| crystal | space group | system | theory | result |
|---|---|---|---|---|
| Cs2InBiBr6 | Fm-3m | -2% biaxial strain in the (001) plane | hybrid DFT (HSE06) | theoretical minimum direct band gap 1.001 eV; directionally averaged hole effective mass (harmonic mean) 0.088 mₑ; strain-induced change in total energy 3.671 meV per atom; direction-averaged in-plane stress σ_ip (positive for tension) -0.873 GPa |
| triclinic H2GaCl5 | P1 | - | rev-vdW-DF2 | theoretical minimum direct band gap 4.024 eV |
| orthorhombic Pb4Sn3S7 | Imm2 | - | HSE12 | theoretical minimum direct band gap 0.364 eV |
| monoclinic AgGaOS | P2_1/c | - | HSE03 | theoretical minimum direct band gap 1.616 eV; median photon energy of the optical transitions 6.561 eV |
| BaSc2Te4O12 | P-1 | - | hybrid DFT (HSE06) | theoretical minimum direct band gap 4.956 eV |
| tetragonal AgAlGeS4 | I-4 | +2% uniaxial strain along [001] | SCAN0 | theoretical minimum direct band gap 4.271 eV; median photon energy of the optical transitions 7.846 eV |
| trigonal NiPt3O8 | P-3m1 | +2.25% biaxial strain in the (0001) plane | r²SCAN+rVV10 | theoretical minimum direct band gap 0.863 eV |
| InAl3BP5 | Cm | - | r²SCANh | theoretical minimum direct band gap 1.848 eV |
| cubic CsRbNaYCl6 | F-43m | -1.6% biaxial strain in the (001) plane | DFT (LDA) | theoretical minimum direct band gap 4.886 eV |
| In4Al3P5As2 | R3m | +3% uniaxial strain along [11-20], other dimensions held | hybrid DFT (HSE06) | theoretical minimum direct band gap 1.517 eV; strain-induced change in total energy 8.561 meV per atom; applied uniaxial stress (σ > 0 for tension) 3.743 GPa |
| monoclinic Y4Hf3Si3O18 | Cm | - | AM05 | theoretical minimum direct band gap 4.022 eV |
| monoclinic SrTiSb2O8 | C2/c | - | DFT (r2SCAN) | theoretical minimum direct band gap 2.671 eV |